DFT results

[vdW-DF-cx] TaMoS2Se2 (P-6m2), P substituting for S, 1 in 8 (remark: doubtful: it includes the strain energy of another functional's geometry): substitution energy = 2.28 eV
[DFT-PBE] Ni2AuSn (Cmcm): average DOS within approximately ±0.2 eV of the Fermi level = 0.529 states/eV per atom
[DFT-r2SCAN] B2 KBr, substitutional Se on the Br site (Se_Br), 1 in 16: lattice parameter along the a axis = 3.978 Å, mean distance between the dopant and its 8 nearest neighbours = 3.455 Å, relative variation of the volume per atom = 0.236 %
[DFT-PBE] Al3SbAs2 (P3m1), neutral H interstitial, 24-atom cell: calculated energy of the lowest unoccupied state relative to the highest occupied state = 0.000 eV
[WC] NbMo2 (P-3m1), (10-10) surface plane, 3.9 Å film: average DOS within approximately ±0.2 eV of the Fermi level = 1.224 states/eV per atom
[DFT-r2SCAN] PdSeS (P21/c), substitutional Sb on the S site (Sb_S), 1 in 8 (remark: doubtful: it includes the strain energy of another functional's geometry): substitution energy = 0.31 eV
[DFT-PBEsol] Sc2GaAlN4 (I-4): heat of formation = -1.32 eV atom⁻¹
[DFT-PBE] SbNiO3 (R3), N substituting for O (site 2 of 2), 1 in 24: lattice parameter along the a axis = 5.333 Å, length of lattice vector c = 14.54 Å, mean distance between the dopant and its 4 nearest neighbours = 2.072 Å, relative variation of the volume per atom = -0.517 %
[DFT (LDA)] TlF-I (P4/nmm): effective mass of electrons = 0.34 m_e
[DFT (LDA)] Li3NbTe2S2 (Cmm2) (remark: doubtful: it includes the strain energy of another functional's geometry): mixing energy relative to Li3NbS4 and Li3NbTe4 in the P-43m structure = -12.07 meV per atom
[PBE+D3] InGaS2 (P-3m1), sheet, 2 layers: effective mass of electrons = 0.21 m_e
[DFT-r2SCAN] SbNbO4 (Pna21), Sn substituting for Sb, 25% Sn: total spin magnetic moment of the cell = 1 μ_B
[PBE+D3] BaSeS (Cc): bulk modulus = 34 GPa
[WC] HfSnS4 (Imma), substitutional P on the S site (P_S) (next to 1 Hf and 2 Sn), 1 in 16: total spin magnetic moment of the cell = 1 μ_B, highest spin moment of any atom = 0.635 μ_B
[AM05] ordered Ga0.25Al0.75As (R3m): calculated widest band gap in the vicinity of the Fermi level = 1.320 eV, calculated energy of the lowest unoccupied state relative to the highest occupied state = 1.320 eV [expt.: Ga0.25Al0.75As (alloy, F-43m): band gap = 2.0 eV (300 K, indirect, Schottky barrier photoresponse)]
[MACE-MPA-0 (machine-learned potential)] SiO2 (P6322): heat of formation = -2.98 eV atom⁻¹ [expt.: SiO2 (phase not stated): formation enthalpy = -217.7 kcal/mol, or -3.147 eV/atom (298 K, crystalline)]